Calculated properties

1. *SiHF₃ → *SiF₃ + *H on NiSi₂(111) (Si-terminated): harmonic transition-state theory on r2SCAN+rVV10//rev-vdW-DF2 (remark: the same calculation in rev-vdW-DF2 missed its lab check on barriers) log10 of the forward rate constant in s⁻¹ at 200 °C 5.2, log10 of the forward rate constant in s⁻¹ at 300 °C 6.4, log10 of the forward rate constant in s⁻¹ at 400 °C 7.2, log10 of the backward rate constant in site⁻¹ s⁻¹ at 300 °C and unit coverages 0.2, base-10 logarithm of the reactive sticking coefficient at 300 °C -7.1
2. wurtzite AlN with Mg on 8.33% of the cation sites and Sn on 8.33% of the cation sites, stress-free, one quasi-random Al40Mg4Sn4N48 cell: r2SCAN+rVV10 (remark: not checked against measurements) lattice parameter a 3.157 Å, cell parameter c 5.045 Å